r2SCAN+rVV10 predicts that trigonal Bi2CaBa2 (P-3m1) has an effective mass of electrons of 0.19 m_e.

r2SCAN predicts that monoclinic PaAc3Sr2N6 (C2/m) has an effective mass of electrons of 0.70 m_e.

r2SCAN predicts that TmHfF7 (P21) has an effective mass of electrons of 2.50 m_e.

r2SCAN+rVV10 predicts that C8H8Cl4N4Pt (Cmce) has an effective mass of electrons of 4.20 m_e.

r2SCAN predicts that orthorhombic GaNaK2O3 (Cmme) has an effective mass of electrons of 0.39 m_e.

r2SCAN predicts that monoclinic AgSbAsO6 (C2/c) has an effective mass of electrons of 3.00 m_e.

r2SCAN+rVV10 gives monoclinic C10H12N2O5 (P21) an effective mass of electrons of 7.70 m_e.

r2SCAN gives Cr2S3 (P-1) an effective mass of electrons of 2.00 m_e.